First-principles data

With DFT (LDA), we obtain for polar orthorhombic Hf0.5Zr0.5O2 (space group 29) with cation-site Eu at 12.5% and compensating O vacancies on 3.12% of the O sublattice (zero stress, one Hf14Zr14Eu4O62 SQS supercell, coherent switching, oxygen moving across the cation planes, Pbcm pathway) (remark: not checked against measurements) a switching barrier of 161.3 meV per formula unit, an energy of the reversed state relative to the start, with the dopants left in place of 25.4 meV per formula unit and a spontaneous polarization (half the charge switched along c) of 71.1 μC/cm².
With DFT (LDA), we obtain for polar orthorhombic Hf0.75Zr0.25O2 (space group 29) with a cation-site Ti fraction of 6.25% (stress-free, one SQS (Hf23Zr7Ti2O64), homogeneous switching, polar layers become spacers and spacers become polar) (remark: not checked against measurements; another path to the same state is lower) a switching barrier of 117.2 meV per formula unit.
With DFT-PBEsol, we obtain for polar orthorhombic (Pca21) ZrO2 with N on 1.56% of the anion sites and Cl on 1.56% of the anion sites (stress-free, Zr32O62NCl cell, uniform polarization reversal with oxygen crossing the cation planes, through Pbcm) (remark: not checked against measurements) a switching barrier of 122.5 meV per formula unit, an energy of the reversed state relative to the start, with the dopants left in place of 4.2 meV per formula unit and a spontaneous polarization (half the charge switched along c) of 64.1 μC/cm².
With DFT-r2SCAN, we obtain for polar orthorhombic (Pca21) HfO2 with Gd on 6.25% of the cation sites and compensating vacancies on 1.56% of the O sites ((111) film at +2% biaxial strain, one quasi-random Hf30Gd2O63 cell, uniform polarization reversal with the polar and spacer layers swapping roles) (remark: not checked against measurements; another path to the same state is lower) a switching barrier of 46.3 meV per formula unit.
With HSE06 on r2SCAN+rVV10 geometries, we obtain for hafnium-doped wurtzite AlN (6.25% of the cation sites) with 2.08% compensating cation vacancies ((0001) film, in-plane biaxial strain +1%, a single quasi-random Al44Hf3N48 configuration, best (lowest) unconstrained path found for reversing P in 48 f.u.) (remark: not checked against measurements) a switching barrier of 74.5 meV per formula unit.
With DFT (LDA), we obtain for zirconium-doped wurtzite Al0.75Sc0.25N (6.25% of the cation sites) with 2.08% compensating cation vacancies ((0001) film, in-plane biaxial strain -3%, a single quasi-random Al32Sc12Zr3N48 configuration, best (lowest) unconstrained path found for reversing P in 48 f.u.) (remark: not checked against measurements) a switching barrier of 76.4 meV per formula unit.
With DFT-r2SCAN, we obtain for wurtzite GaN with Li on 4.17% of the cation sites and Ta on 4.17% of the cation sites (stress-free, one quasi-random Ga44Li2Ta2N48 cell, lowest unconstrained path found for polarization reversal in 48 formula units) (remark: not checked against measurements) a switching barrier of 99.7 meV per formula unit.
Calculations on polar orthorhombic (Pca21) ZrO2 with S on 6.25% of the anion sites (stress-free, Zr32O60S4 cell, lowest unconstrained path found for polarization reversal in 32 formula units) with DFT-r2SCAN (remark: not checked against measurements) yield a switching barrier of 24.0 meV per formula unit.
Calculations on wurtzite AlN with Zn on 16.7% of the cation sites and Ti on 16.7% of the cation sites ((0001) film at 0% biaxial strain, one quasi-random Al32Zn8Ti8N48 cell, lowest unconstrained path found for polarization reversal in 48 formula units) with DFT (LDA) (remark: not checked against measurements) yield a switching barrier of 90.5 meV per formula unit.
Calculations on wurtzite GaN with Mg on 8.33% of the cation sites and Zr on 8.33% of the cation sites ((0001) film at -2% biaxial strain, one quasi-random Ga40Mg4Zr4N48 cell, uniform polarization reversal through the layered hexagonal structure) with HSE06 on r2SCAN+rVV10 geometries (remark: not checked against measurements) yield a switching barrier of 537.8 meV per formula unit.
Calculations on wurtzite GaN with P on 2.08% of the anion sites (stress-free, Ga48PN47 cell, uniform polarization reversal through the layered hexagonal structure) with DFT-PBEsol (remark: not checked against measurements) yield a switching barrier of 469.9 meV per formula unit, an energy of the reversed state relative to the start, with the dopants left in place of 0.0 meV per formula unit and a spontaneous polarization (half the charge switched along c) of 132.7 μC/cm².
Calculations on (Li, In)-codoped w-ZnO with Li on 16.7% and In on 16.7% of cation sites (zero stress, one Zn32Li8In8O48 SQS supercell, best unconstrained minimum-energy path found for switching 48 f.u.) with r2SCAN+rVV10 (remark: not checked against measurements) yield a switching barrier of 35.2 meV per formula unit.
With HSE06 on r2SCAN+rVV10 geometries, we obtain for polar orthorhombic HfO2 (space group 29) with cation-site La at 6.25% and compensating O vacancies on 1.56% of the O sublattice ((001) layer under equibiaxial strain of -3%, one Hf30La2O63 special quasi-random cell, domain-wall-free polarization reversal through the tetragonal phase) (remark: not checked against measurements; the tetragonal structure is distorted) a switching barrier of 73.3 meV per formula unit.
With DFT (LDA), we obtain for (Sr, Zr)-codoped w-AlN with Sr on 8.33% and Zr on 8.33% of cation sites (zero stress, single Al40Sr4Zr4N48 SQS, homogeneous polarization switching via the nonpolar h-BN-like phase) (remark: not checked against measurements) a switching barrier of 216.5 meV per formula unit, an energy of the reversed state relative to the start, with the dopants left in place of 24.4 meV per formula unit and a spontaneous polarization (half the charge switched along c) of 123.9 μC/cm².
Calculations on (Mg, Si)-codoped w-AlN with Mg on 8.33% and Si on 8.33% of cation sites ((0001) film, in-plane biaxial strain -2%, a single quasi-random Al40Mg4Si4N48 configuration, best (lowest) unconstrained path found for reversing P in 48 f.u.) with HSE06 on r2SCAN+rVV10 geometries (remark: not checked against measurements) yield a switching barrier of 86.5 meV per formula unit.
Calculations on Se-substituted polar orthorhombic HfO2 (Pca2_1) with Se on 1.56% of the anion sites (unstressed, Hf32O63Se simulation cell, uniform polarization switching through a tetragonal intermediate structure) with DFT-r2SCAN (remark: not checked against measurements; the tetragonal structure is no minimum here, so the path may pass by others) yield a switching barrier of 99.4 meV per formula unit, an energy of the reversed state relative to the start, with the dopants left in place of 0.0 meV per formula unit and a spontaneous polarization (half the charge switched along c) of 53.9 μC/cm².
Calculations on wurtzite ZnO with Na on 25% of the cation sites and In on 25% of the cation sites (stress-free, one quasi-random Zn24Na12In12O48 cell, uniform polarization reversal through the layered hexagonal structure) with r2SCAN+rVV10 (remark: not checked against measurements; the band's highest image may be no saddle) yield a switching barrier of 10.3 meV per formula unit.
With DFT (LDA), we obtain for polar orthorhombic (Pca21) HfO2 with Sc on 3.12% of the cation sites and H on 1.56% of the anion sites (stress-free, one quasi-random Hf31ScO63H cell, uniform polarization reversal with oxygen crossing the cation planes, through Pbcm) (remark: not checked against measurements) a switching barrier of 161.4 meV per formula unit, an energy of the reversed state relative to the start, with the dopants left in place of -0.1 meV per formula unit and a spontaneous polarization (half the charge switched along c) of 66.8 μC/cm².
With r2SCAN+rVV10, we obtain for (Ca, Si)-codoped w-GaN with Ca on 16.7% and Si on 16.7% of cation sites ((0001) film, in-plane biaxial strain +2%, a single quasi-random Ga32Ca8Si8N48 configuration, best (lowest) unconstrained path found for reversing P in 48 f.u.) (remark: not checked against measurements) a switching barrier of 78.8 meV per formula unit.
With DFT (LDA), we obtain for polar orthorhombic ZrO2 (space group 29) with a cation-site Sn fraction of 6.25% ((111) film, in-plane biaxial strain +2%, a single quasi-random Zr30Sn2O64 configuration, best (lowest) unconstrained path found for reversing P in 32 f.u.) (remark: not checked against measurements; the saddle is unconfirmed) a switching barrier of 18.9 meV per formula unit.
With DFT (LDA), we obtain for (Mg, Hf)-codoped w-GaN with Mg on 8.33% and Hf on 8.33% of cation sites ((0001) film, in-plane biaxial strain +2%, a single quasi-random Ga40Mg4Hf4N48 configuration, best (lowest) unconstrained path found for reversing P in 48 f.u.) (remark: not checked against measurements) a switching barrier of 93.3 meV per formula unit.
With DFT (LDA), we obtain for polar orthorhombic (Pca21) Hf0.5Zr0.5O2 with Ge on 3.12% of the cation sites and Ti on 3.12% of the cation sites (stress-free, one quasi-random Hf15Zr15GeTiO64 cell, uniform polarization reversal through the tetragonal structure) (remark: not checked against measurements) a switching barrier of 40.4 meV per formula unit, an energy of the reversed state relative to the start, with the dopants left in place of 2.9 meV per formula unit and a spontaneous polarization (half the charge switched along c) of 53.3 μC/cm².
Calculations on polar orthorhombic (Pca21) ZrO2 with Y on 6.25% of the cation sites and V on 6.25% of the cation sites (zero stress, one Zr28Y2V2O64 SQS supercell, coherent switching, oxygen moving across the cation planes, Pbcm pathway) with DFT-PBEsol (remark: not checked against measurements) yield a switching barrier of 110.8 meV per formula unit, an energy of the reversed state relative to the start, with the dopants left in place of 6.3 meV per formula unit and a spontaneous polarization (half the charge switched along c) of 76.4 μC/cm².
Calculations on wurtzite-type ZnO with calcium substituted on 8.33% of the cation sites ((0001)-oriented film at +2% epitaxial strain, biaxial, one Zn44Ca4O48 special quasirandom structure, uniform switching through the hexagonal layered (h-BN-type) phase) with HSE06 on r2SCAN+rVV10 geometries (remark: not checked against measurements) yield a switching barrier of 165.4 meV per formula unit.